First-principles data

Nb substituting for Ta (next to 4 S and 2 Se) in Ta3MoS6Se2 (Imm2) (1 in 6) was studied in HISS, where its mean density of states in a window of roughly ±0.4 eV centred on EF equals 0.389 states/eV per atom.

Within rMS-RPBEl, a neutral scandium-on-selenium antisite (next to 1 Ca and 5 Sc) in tetragonal ScCaSe2 (P4/nmm) (32-atom cell) is found to have a mean density of states in a window of roughly ±0.4 eV centred on EF of 0.443 states/eV per atom.

Within DFT-PBEsol, hexagonal Al3CoTa2 (P6_3/mmc) is found to have a mean density of states in a window of roughly ±0.4 eV centred on EF of 0.698 states/eV per atom.

trigonal Pt4VSSe9 (P3m1) was studied in r2SCAN+D3(BJ)-ATM, where its mean density of states in a window of roughly ±0.4 eV centred on EF equals 0.289 states/eV per atom, its spin polarization ratio near the Fermi energy equals 55.08 % and its largest local magnetic moment (spin contribution) equals 1.651 Bohr magnetons.

orthorhombic Ag2CuNi4 (Cmcm) was studied in DFT-r2SCAN, where its mean density of states in a window of roughly ±0.4 eV centred on EF equals 0.860 states/eV per atom, its spin polarization ratio near the Fermi energy equals -66.49 %, its largest local magnetic moment (spin contribution) equals 0.738 Bohr magnetons and its mixing energy relative to Ni4Cu3 and Ni4Ag3 in the I4/mmm structure equals 40.73 meV/atom.

Within HISS, Ga substituting for Si in TaVSi (Pnma) (1 in 8) is found to have a mean density of states in a window of roughly ±0.4 eV centred on EF of 0.258 states/eV per atom.

monoclinic Sn4Zn (C2/c) was studied in DFT-r2SCAN, where its mean density of states in a window of roughly ±0.4 eV centred on EF equals 0.459 states/eV per atom.

Within vdW-DF, a phosphorus dopant on a vanadium site in vanadium dioxide(R) (1 in 8) is found to have a mean density of states in a window of roughly ±0.4 eV centred on EF of 0.408 states/eV per atom, a spin polarization ratio near the Fermi energy of 90.95 %, a cell spin magnetic moment of 8 Bohr magnetons and a largest local magnetic moment (spin contribution) of 1.172 Bohr magnetons.

V substituting for Hf in Hf2CSn (R-3m) (1 in 14) was studied in DFT-HSE06, where its mean density of states in a window of roughly ±0.4 eV centred on EF equals 0.403 states/eV per atom.

Within WC, a gold dopant on a cobalt site (10-fold site) in orthorhombic Co2NiGe2 (Pmma) (1 in 12) is found to have a mean density of states in a window of roughly ±0.4 eV centred on EF of 0.708 states/eV per atom.

Within DFT-PBEsol, a neutral interstitial carbon atom in tetragonal Al4RhLaSi2 (P4/mmm) (32-atom cell) is found to have a mean density of states in a window of roughly ±0.4 eV centred on EF of 0.299 states/eV per atom.

orthorhombic Ir4La3P4 (Immm) was studied in r2SCAN+SOC, where its mean density of states in a window of roughly ±0.4 eV centred on EF equals 0.359 states/eV per atom.

A titanium dopant on a hafnium site in AlB2-type hafnium diboride (P6/mmm) (1 in 8) was studied in r2SCAN+SOC, where its mean density of states in a window of roughly ±0.4 eV centred on EF equals 0.105 states/eV per atom.

A selenium dopant on a tellurium site (next to 1 Sn, 1 Ti and 1 Zr) in monoclinic SnTiZr2Te8 (P2/m) (1 in 16) was studied in HSE12s, where its mean density of states in a window of roughly ±0.4 eV centred on EF equals 0.312 states/eV per atom.

Within DFT-r2SCAN, the neutral vanadium vacancy in cubic GaRhV6 (Pm-3) (32-atom cell) is found to have a mean density of states in a window of roughly ±0.4 eV centred on EF of 0.997 states/eV per atom.

Within HSEsol, hexagonal Rh6LaGe3As (P-6m2) is found to have a mean density of states in a window of roughly ±0.4 eV centred on EF of 0.252 states/eV per atom.

monoclinic Cr3Mo2C2 (C2/m) was studied in WC, where its mean density of states in a window of roughly ±0.4 eV centred on EF equals 0.711 states/eV per atom.

A copper dopant on a silver site in tetragonal Ag2MgBa3 (P4/mmm) (1 in 8) was studied in r2SCAN+SOC, where its mean density of states in a window of roughly ±0.4 eV centred on EF equals 0.865 states/eV per atom.

Within DFT-PBEsol, hexagonal In2Rh3Y3 (P6_3/mcm) is found to have a mean density of states in a window of roughly ±0.4 eV centred on EF of 0.657 states/eV per atom.

Within DFT-HSE06, a vanadium dopant on a titanium site (site 2 of 3) in trigonal Ti10Ge7 (P-31m) (1 in 20) is found to have a mean density of states in a window of roughly ±0.4 eV centred on EF of 0.472 states/eV per atom.

A tantalum dopant on a lead site in orthorhombic lead(IV) oxide (Pnma) (1 in 8) was studied in DFT-PBEsol, where its mean density of states in a window of roughly ±0.4 eV centred on EF equals 0.097 states/eV per atom.

A15 W3Si (Pm-3n) was studied in v2-sregTM, where its mean density of states in a window of roughly ±0.4 eV centred on EF equals 0.434 states/eV per atom.

The neutral selenium vacancy (site 4 of 4) in monoclinic SnZrHf2Se8 (P2/m) (24-atom cell) was studied in r2SCAN+D3(BJ), where its mean density of states in a window of roughly ±0.4 eV centred on EF equals 0.267 states/eV per atom.

Within DFT-r2SCAN, a cadmium dopant on an indium site in hexagonal Pb3InZr5 (P6_3/mcm) (1 in 4) is found to have a mean density of states in a window of roughly ±0.4 eV centred on EF of 0.656 states/eV per atom.

A neutral rhodium-on-niobium antisite in tetragonal PdPtRhNb (I-4m2) (32-atom cell) was studied in r2SCAN+SOC, where its mean density of states in a window of roughly ±0.4 eV centred on EF equals 0.732 states/eV per atom.

A copper dopant on a palladium site in orthorhombic PdYMg2 (Cmcm) (1 in 6) was studied in DFT-HSE06, where its mean density of states in a window of roughly ±0.4 eV centred on EF equals 0.459 states/eV per atom.

Within DFT (LDA), In substituting for Al (site 3 of 3) in Ba2Ag3Al4Sn (C222) (1 in 12) is found to have a mean density of states in a window of roughly ±0.4 eV centred on EF of 0.530 states/eV per atom.

Within AM05, a cadmium dopant on a copper site in rhombohedral CuIrMg2O6 (R3) (1 in 4) is found to have a mean density of states in a window of roughly ±0.4 eV centred on EF of 0.586 states/eV per atom.

C11b Cr2Al (I4/mmm) was studied in DFT-PBEsol, where its mean density of states in a window of roughly ±0.4 eV centred on EF equals 0.779 states/eV per atom.

Within LDA (VWN), a tantalum dopant on a zirconium site (11-fold site) in hexagonal Zr7Hf2 (P-62m) (1 in 21) is found to have a mean density of states in a window of roughly ±0.4 eV centred on EF of 1.241 states/eV per atom.

Within DFT-HSE06, a nickel dopant on an iridium site in monoclinic AuIrTi (C2/m) (1 in 12) (remark: doubtful: the cell isn't fully relaxed) is found to have a mean density of states in a window of roughly ±0.4 eV centred on EF of 0.354 states/eV per atom.

A tin dopant on a gallium site in GaMo2C MAX phase (P6_3/mmc) (1 in 8) was studied in r2SCAN+D3(BJ), where its mean density of states in a window of roughly ±0.4 eV centred on EF equals 0.559 states/eV per atom.